- magnesium zirconate (space group R3̄, no. 148), temperature: 300: r2SCAN highest principal lattice thermal conductivity (LTC) at room temperature from an r2SCAN phonon BTE calculation 9.25 W/m-K, average lattice thermal conductivity κL at room temperature without isotope scattering (Boltzmann transport equation, r2SCAN) 9.08 W/m-K, four-phonon scattering fraction for heat-carrying modes at room temperature from the Boltzmann transport equation with r2SCAN 4.0 %, r2SCAN BTE mean free path Λ50 at 50% thermal conductivity accumulation at room temperature 61.0 nm, κph,a (300 K, r2SCAN BTE) 8.79 W/m-K, component of the lattice thermal conductivity tensor along b at room temperature (DFT-r2SCAN, BTE) 8.79 W/m-K
- Sc₂SiTe (space group I4₁/amd, no. 141), temperature: 300: r2SCAN four-phonon scattering fraction for heat-carrying modes at room temperature from the Boltzmann transport equation with r2SCAN 7.0 %, r2SCAN BTE mean free path Λ50 at 50% thermal conductivity accumulation at room temperature 45.6 nm, lattice thermal conductivity enhancement on isotopic purification at room temperature (r2SCAN) 2.7 %
- Ga₂GeSe (space group I4̄2d, no. 122): HSE06 phonon thermal conductivity in the direction of highest conductivity at room temperature from HSE06 Boltzmann transport calculations 9.14 W/m-K
- Ce2Ir3Al9 (space group Cmcm): r2SCAN maximum local magnetic moment 0.71 Bohr magnetons, magnetization 0.00 T, modulus of the electron spin polarization P(EF) 0.00 %, energy gain of the FM state over the most stable alternative spin configuration -13 meV per magnetic atom
- InGa₂As₃ (space group Cc, no. 9): r²SCAN with spin-orbit coupling overall uniaxial spin fraction at the valence band maximum in r²SCAN 90 %, conduction-band-edge spin splitting calculated with r²SCAN 0.000 meV, r²SCAN linear spin-splitting constant α_CBM 0.04 eV Å, r2SCAN Rashba fraction of the CBM spin texture 0.00 %, ΔE_valley (VBM, r2SCAN) 0.000 meV
- AgIn₃As₂Se₂ (space group P4̄m2, no. 115): Boltzmann equation in r²SCAN+rVV10 (remark: without scattering by electrons) ratio of maximum to minimum directional lattice thermal conductivity at room temperature from the Boltzmann transport equation with the r2SCAN functional 2.71, smallest eigenvalue of the κL tensor at room temperature (r2SCAN-BTE) 0.77 W/m-K, orientation-averaged phonon thermal conductivity at room temperature from r²SCAN Boltzmann transport calculations 1.66 W/m-K
- Sc₅Mo₂ (space group I4/mmm, no. 139): r2SCAN (remark: the magnetic order is undecided) net magnetic moment μ 0.36 μB/atom
- Ho₂Mg (space group I4/mmm, no. 139): r²SCAN+rVV10 elastic shear modulus 24 GPa, Young modulus 61 GPa
- GaMoO3 (space group C2/c): Boltzmann equation in r²SCAN+U κC/(κP + κC) at room temperature (r2SCAN+U phonon BTE) 2.61 %, average frequency-normalised phonon broadening at room temperature from r2SCAN+U Boltzmann transport calculations 1.07 %
- TlHfTe₂ (space group P3̄m1, no. 164): Ziman's formula (on r²SCAN's electron-phonon coupling, with PBEsol's spin-orbit correction) (1/ρ)(dρ/dT) of the phonon-limited resistivity at room temperature in r2SCAN with any SOC correction 0.339 % per K
- ZrOTe (space group P4/nmm), carriers: holes: HSE06 HSE06 mh* in the lightest direction without SOC 0.32 m0, heaviest-direction effective mass of holes from the HSE06 hybrid functional neglecting spin-orbit interaction 1.41 m0, assured hole density-of-states effective mass (HSE06, without SOC) 2.63 m0, valence-band Nv*K* (HSE06 hybrid functional, w/o SOC) 15.1, assured p-type complexity factor (non-SOC HSE06) 15.1, non-SOC HSE06 minimum direct energy separation between VB and VB−1 near the valence band top 0.00 eV
- CaTa₂N₄ (space group Ama2, no. 40): r2SCAN density 9.05 g/cm3, decomposition energy ΔEd (compound minus competing phases) -35 meV/atom, cohesive energy 6.70 eV/atom
- Mn₅Ni₈Sn₃ (space group Pm3̄m, no. 221): r2SCAN formation enthalpy -0.23 eV/atom
- Mg2CrGa3 (space group Amm2): r2SCAN formation enthalpy -0.09 eV/atom
- beta-silver aluminate: r2SCAN elastic shear modulus 32 GPa, Young modulus 88 GPa
- InB₃O₆ (space group Ibam, no. 72): r2SCAN net magnetic moment μ 0.00 μB/atom
- potassium cyanamide (space group C2/m, no. 12): HSE06 calculated band gap 4.74 eV
- CaSb₂Te₄ (space group R3̄m, no. 166): r2SCAN net magnetic moment μ 0.00 μB/atom
- Zr₃PbN (space group Cmcm, no. 63): the Boltzmann equation for a metal (on r²SCAN's electron-phonon coupling, with PBEsol's spin-orbit correction) electronic mean free path ℓ at room temperature from r²SCAN, with any spin–orbit coupling correction included 4.6 nm, electron-phonon resistivity ρe-ph at room temperature 46.32 micro-ohm cm, r2SCAN resistivity of a square wire of width 8 nm at room temperature, including any spin-orbit correction 28.0 micro-ohm cm, τ_Drude (300 K, r2SCAN, SOC-corrected where applicable) 10.3 fs, resistivity anisotropy ρ_max/ρ_min (r2SCAN, with any spin-orbit correction) 5.55, phonon-limited resistivity at room temperature along the most conductive direction (r2SCAN, with any spin-orbit correction) 21.96 micro-ohm cm
- Sr₂Co(BO₃)₂ (space group C2/m, no. 12): r2SCAN formation enthalpy -2.68 eV/atom
- VWO₄ (space group Pbcn, no. 60): r²SCAN+U maximum local magnetic moment 1.55 Bohr magnetons, magnetization 0.55 T, modulus of the electron spin polarization P(EF) 100 %, energy gain of the FM state over the most stable alternative spin configuration 8 meV per magnetic atom
- SrCuO2(O2) (space group P-1): r²SCAN, with a whole hole cross-section σ at the first oxygen K-edge NEXAFS peak with a full 1s hole 0.327 Mb, O K-edge first-peak energy with a full core hole 528.6 eV, energy of the first inflection in the oxygen K-edge XANES in the full core-hole (FCH) approximation 527.3 eV, O K-edge XANES main peak position with a full core hole 537.0 eV
- Hg₃Te₂S (space group Imm2, no. 44): r²SCAN+rVV10 (remark: only rough, in a semimetal) ωp,mid/ωp,max (principal values) 0.58
- Cd2SeS (space group P3m1): AMSET without the carriers' screening of phonons (r²SCAN's bands fitted to HSE06's, with spin-orbit coupling) POP share of the total hole scattering rate at 600 K (pure crystal) 94 %, best-to-worst-axis S²σ ratio at 600 K from AMSET, at the hole concentration that maximises the best-axis S²σ 2.9, p-type PF_max (AMSET, best axis, 600 K) 7.7 μW/(cm K²), p-type conductivity at p = 10¹⁹ cm⁻³ and 600 K (AMSET) 12 S/cm, μh (p = 10¹⁹ cm⁻³, 600 K, AMSET) 7 cm2/V·s
- TlDy₃Te₂ (space group Immm, no. 71), temperature: 300, mass of: Te, mass: 32.0: Boltzmann equation in r²SCAN, with Te's mass set to 32 (remark: without scattering by electrons; metallic, and in good metals electrons carry most of the heat; the lattice part leaves out scattering by electrons, so may be too high) b-axis lattice thermal conductivity at room temperature (BTE, r2SCAN) with the atomic mass of one element changed 20.89 W/m-K, lattice thermal conductivity along the c axis at room temperature (BTE, r2SCAN, one element's mass modified) 6.56 W/m-K
- MgCdSn₂P₄ (211) (space group I4̄, no. 82): r²SCAN+rVV10 surface energy γ 0.90 J m⁻²
- Ag2HgSiTe4 (space group I-42m): r²SCAN+rVV10 κph,a (300 K, r2SCAN BTE) 0.48 W/m-K, component of the lattice thermal conductivity tensor along b at room temperature (DFT-r2SCAN, BTE) 0.48 W/m-K, c-axis lattice thermal conductivity at room temperature from the Boltzmann transport equation with r2SCAN 0.40 W/m-K, r2SCAN BTE mean free path Λ50 at 50% thermal conductivity accumulation at room temperature 12.9 nm, average lattice thermal conductivity κL at room temperature without isotope scattering (Boltzmann transport equation, r2SCAN) 0.45 W/m-K, four-phonon scattering fraction for heat-carrying modes at room temperature from the Boltzmann transport equation with r2SCAN 38.0 %
- Y₄Mg₃Ir₂ (space group P2/m, no. 10): LDA net magnetic moment μ 0.00 μB/atom
- Ag₂MgSiSe₃S (space group Cm, no. 8): Boltzmann equation in r²SCAN Wigner coherence term as a fraction of the total lattice thermal conductivity at room temperature (r2SCAN, Boltzmann transport) 22.00 %, ratio of maximum to minimum directional lattice thermal conductivity at room temperature from the Boltzmann transport equation with the r2SCAN functional 1.44, smallest eigenvalue of the κL tensor at room temperature (r2SCAN-BTE) 0.60 W/m-K, average relative linewidth ⟨Γ/ω⟩ at room temperature from the r2SCAN phonon Boltzmann equation 6.83 %, orientation-averaged phonon thermal conductivity at room temperature from r²SCAN Boltzmann transport calculations 0.72 W/m-K
- Zn5TeSe4 (space group P3m1), start: r²SCAN, carriers: electrons: G₀W₀@r²SCAN minimum eigenvalue of the G0W0 electron effective mass tensor 0.14 m0, G0W0 electron effective mass along the heaviest direction 0.15 m0, assured electron density-of-states effective mass (G0W0) 0.14 m0, electron complexity factor (G0W0) 1, assured electron complexity factor (G0W0) 1
- YPdGe₂ (space group Immm, no. 71): r2SCAN maximum phonon frequency ω_max at the Gamma point (no NAC) 274 cm⁻¹, wavenumber of the softest optical phonon 36 cm⁻¹, Y vibrational wavenumber (in phase with its own images) 129.8 cm⁻¹
- Hf₂Ta₂Al₃ (101̄0) (space group P6/mmm, no. 191): r2SCAN surface energy γ 2.24 J m⁻²